{"formula": "TiGeO4", "sg": "P21/c, no. 14", "case": "(0 0 1) surface plane, film thickness 4.9 Å", "xc": "r²SCAN", "ionization potential (IP) [eV]": 7.4}
{"formula": "double perovskite Ca2FeReO6", "case": "(0 1 0) surface plane, film thickness 5.5 Å", "xc": "HSE", "ionization potential (IP) [eV]": 5.8}